1. amorphous indium-zinc oxide (1:2 In:Zn), Zn atom (neighbours O at 1.95, 2.01, 2.18 and 2.44 Å; H at 1.63 Å; nearest metal Zn at 2.65 Å; 1.63 Å from the defect) at interstitial H (charge -1; as H on metal; nearest metals Zn at 1.6 Å, Zn at 1.7 Å, In at 2.8 Å, Zn at 2.8 Å and Zn at 3.3 Å): r2SCAN ΔSCF (remark: not checked against measurements; a learned potential made the glass; usually not the lowest form at this charge; without the cell's charged background, about 0.2 eV higher per unit of positive charge) core-level Zn 2p binding-energy shift (relative to its element's mean in the defect-free film) 0.46 eV
2. amorphous Ga-Zn oxide (Ga:Zn = 1:1), Zn atom (with a share of the trapped electrons; neighbours O at 1.91 and 1.99 Å; nearest metal Ga at 2.35 Å; 4.66 Å from the defect) at interstitial H (charge -1; as a hydroxyl; nearest metals Ga at 2.5 Å, Zn at 2.6 Å, Zn at 2.7 Å, Ga at 2.7 Å and Ga at 3.6 Å): LAK ΔSCF on r2SCAN geometries (remark: not checked against measurements; a learned potential made the glass; metals trap two of the electrons; includes a lasting rearrangement of the glass; without the cell's charged background, about 0.2 eV higher per unit of positive charge) core-level Zn 2p binding-energy shift (relative to its element's mean in the defect-free film) 0.10 eV
3. amorphous 1:3:2 indium-gallium-zinc oxide, Zn atom (neighbours O at 1.96, 2.07 and 2.23 Å; H at 1.56 Å; nearest metal Zn at 2.79 Å; 1.56 Å from the defect) at interstitial H (charge -1; as H on metal; nearest metals Zn at 1.6 Å, Ga at 1.9 Å, Ga at 2.7 Å, Zn at 2.7 Å and Zn at 3.6 Å): LAK ΔSCF on r2SCAN geometries (remark: not checked against measurements; a learned potential made the glass; usually not the lowest form at this charge; without the cell's charged background, about 0.2 eV higher per unit of positive charge) core-level Zn 2p binding-energy shift (relative to its element's mean in the defect-free film) 0.17 eV